Calculated properties

the gas-phase ion-pair formation e⁻ + Se(NMe2) → Se⁻ + NMe2⁺ (rearranged) + e⁻ was studied in r2SCAN-D4//ωB97X-D3(BJ) (remark: not checked against measurements), where its thermodynamic threshold (T = 0 K) equals 6.40 eV.

the gas-phase dissociative electron attachment e⁻ + Si(CH2tBu)F3 → Si(CH2tBu)F2 + F⁻ was studied in CCSD(T)//ωB97X-D3(BJ) (remark: not checked against measurements), where its thermodynamic threshold (T = 0 K) equals 3.74 eV.

the gas-phase dissociative electron attachment e⁻ + SiCpCl3 → SiCl3⁻ + Cp was studied in CCSD(T)//ωB97X-D3(BJ) (remark: not checked against measurements), where its thermodynamic threshold (T = 0 K) equals 0.38 eV.

Within PBE0-D3(BJ)//ωB97X-D3(BJ), the gas-phase dissociative electron attachment e⁻ + TeMePh → TePh⁻ + CH3 (remark: not checked against measurements) is found to have a thermodynamic threshold (T = 0 K) of 0.11 eV.

the gas-phase dissociative electron attachment e⁻ + RuH(iPr-amd)(CO)2 → RuH(CO)2⁻ + iPr-amd (iPr-amd: N,N'-diisopropylacetamidinato) was studied in B2GP-PLYP-D3(BJ)//ωB97X-D3(BJ) (remark: not checked against measurements), where its thermodynamic threshold (T = 0 K) equals 2.50 eV.

Within CCSD(T)//ωB97X-D3(BJ), the gas-phase ion-pair formation e⁻ + HfCl2(OiPr) → HfCl2⁻ + OiPr⁺ (rearranged) + e⁻ (remark: not checked against measurements) is found to have a thermodynamic threshold (T = 0 K) of 9.71 eV.

the gas-phase dissociative electron attachment e⁻ + CoCp(SMe2) → Co(SMe2) + Cp⁻ was studied in PBE0-D3(BJ)//ωB97X-D3(BJ) (remark: not checked against measurements; a ground state's spin is unsure), where its thermodynamic threshold (T = 0 K) equals 1.93 eV.

Within CCSD(T)//ωB97X-D3(BJ), the gas-phase ion-pair formation e⁻ + SnCl3(SMe) → SnCl3⁻ + SMe⁺ (rearranged) + e⁻ (remark: not checked against measurements) is found to have a thermodynamic threshold (T = 0 K) of 6.56 eV.

the gas-phase dissociative electron attachment e⁻ + VH(OEt)3 → V(OEt)3⁻ + H was studied in r2SCAN-D4//ωB97X-D3(BJ) (remark: not checked against measurements), where its thermodynamic threshold (T = 0 K) equals 1.76 eV.

the gas-phase dissociative ionization e⁻ + SnCl2(OMe2) → SnCl(OMe2) + Cl⁺ + 2 e⁻ was studied in CCSD(T)//ωB97X-D3(BJ) (remark: not checked against measurements), where its thermodynamic threshold (T = 0 K) equals 17.01 eV.

Within ωB97M-V//ωB97X-D3(BJ), the gas-phase EI fragmentation MoCl<sub>5</sub>(NiPr<sub>2</sub>) + e⁻ → [NiPr<sub>2</sub>]⁺ (rearrangement ion) + MoCl<sub>5</sub> + 2e⁻ (remark: not checked against measurements; spin-contaminated) is found to have a thermodynamic threshold (T = 0 K) of 5.67 eV.

the gas-phase dissociative ionization e⁻ + Si(OMe)3(dmae) → Si(OMe)3⁺ + dmae + 2 e⁻ (dmae: 2-dimethylaminoethoxo) was studied in ωB97M-V//ωB97X-D3(BJ) (remark: not checked against measurements), where its thermodynamic threshold (T = 0 K) equals 11.36 eV.

Within PBE0-D3(BJ)//ωB97X-D3(BJ), the gas-phase dissociative electron attachment e⁻ + WOCl4(thf) → WOCl3(thf)⁻ + Cl (thf: tetrahydrofuran) (remark: not checked against measurements; a ground state's spin is unsure) is found to have a thermodynamic threshold (T = 0 K) of 1.20 eV.

the gas-phase dissociative electron attachment e⁻ + TeCl(NEt2) → Te(NEt2)⁻ + Cl was studied in PBE0-D3(BJ)//ωB97X-D3(BJ) (remark: not checked against measurements), where its thermodynamic threshold (T = 0 K) equals 1.17 eV.

the gas-phase ion-pair formation e⁻ + YCl2(NEt2) → YCl(NEt2)⁺ (rearranged) + Cl⁻ + e⁻ was studied in B2GP-PLYP-D3(BJ)//ωB97X-D3(BJ) (remark: not checked against measurements), where its thermodynamic threshold (T = 0 K) equals 7.37 eV.

Within B2GP-PLYP-D3(BJ)//ωB97X-D3(BJ), the gas-phase ion-pair formation e⁻ + SnCl2(NMe2) → SnCl2⁻ + NMe2⁺ (rearranged) + e⁻ (remark: not checked against measurements) is found to have a thermodynamic threshold (T = 0 K) of 5.23 eV.

Within CCSD(T)//ωB97X-D3(BJ), the gas-phase dissociative electron attachment e⁻ + AlMe3(py) → AlMe2(py) + CH3⁻ (py: pyridine) (remark: not checked against measurements) is found to have a thermodynamic threshold (T = 0 K) of 3.10 eV.

the gas-phase dissociative ionization e⁻ + MoMe6 → MoMe5⁺ (rearranged) + CH3 + 2 e⁻ was studied in CCSD(T)//ωB97X-D3(BJ) (remark: not checked against measurements; a large triples correction), where its thermodynamic threshold (T = 0 K) equals 7.79 eV.

the gas-phase ion-pair formation e⁻ + Ti(NMe2)3(O2CH) → Ti(NMe2)2(O2CH)⁻ + NMe2⁺ (rearranged) + e⁻ was studied in PBE0-D3(BJ)//ωB97X-D3(BJ) (remark: not checked against measurements; a ground state's spin is unsure), where its thermodynamic threshold (T = 0 K) equals 8.54 eV.

the gas-phase dissociative ionization e⁻ + SbCl3(PMe3) → SbCl2(PMe3) + Cl⁺ + 2 e⁻ was studied in ωB97M-V//ωB97X-D3(BJ) (remark: not checked against measurements), where its thermodynamic threshold (T = 0 K) equals 16.27 eV.

Within PBE0-D3(BJ)//ωB97X-D3(BJ), the gas-phase ion-pair formation e⁻ + Ni(dmae)2 → Ni(dmae)⁻ + dmae⁺ (rearranged) + e⁻ (dmae: 2-dimethylaminoethoxo) (remark: not checked against measurements; a ground state's spin is unsure) is found to have a thermodynamic threshold (T = 0 K) of 8.72 eV.

the gas-phase dissociative ionization e⁻ + AlMe2(CH2SiMe3) → AlMe(CH2SiMe3) + CH3⁺ + 2 e⁻ was studied in CCSD(T)//ωB97X-D3(BJ) (remark: not checked against measurements), where its thermodynamic threshold (T = 0 K) equals 13.34 eV.

Within B2GP-PLYP-D3(BJ)//ωB97X-D3(BJ), the gas-phase ion-pair formation e⁻ + PtMe2(PMe3) → PtMe2⁻ + PMe3⁺ + e⁻ (remark: not checked against measurements) is found to have a thermodynamic threshold (T = 0 K) of 8.78 eV.

the gas-phase dissociative ionization e⁻ + FeCp(SiH3)(CO)2 → Fe(SiH3)(CO)2⁺ (rearranged) + Cp + 2 e⁻ was studied in B2GP-PLYP-D3(BJ)//ωB97X-D3(BJ) (remark: not checked against measurements; the double hybrid and the other functionals disagree), where its thermodynamic threshold (T = 0 K) equals 12.92 eV.